First-principles data

Compound	Case	Theory	Remark	Segregation energy from the same sort of site in bulk CuAl2 (negative if bound) at the most stable site [eV]
θ-CuAl2 (112)[1-10] STGB with interstitial N	1.21 at/nm² of solute	r2SCAN meta-GGA	not checked against measurements; may include another fault beside the boundary; a lower structure may exist; the solute's site lies off the boundary plane	0.06